InGaZnO₄ in a low-density amorphous state at 5.53 g/cm³, Ga atom (bonded to 4 O; 3.87 Å from the defect) at interstitial H (charge -1; as H on metal; nearest metals Ga at 1.6 Å, In at 2.5 Å, In at 2.5 Å, Zn at 2.6 Å and Ga at 2.6 Å)
functional: r²SCAN
remark: not checked against measurements; a learned potential made the glass; usually not the lowest form at this charge; without the cell's charged background, about 0.2 eV higher per unit of positive charge; with the core hole its sign may differ
initial-state Ga 1s binding-energy shift (relative to its element's mean in the defect-free film): 0.17 eV
initial-state Ga 1s binding-energy shift (relative to the same atom without the defect): -0.21 eV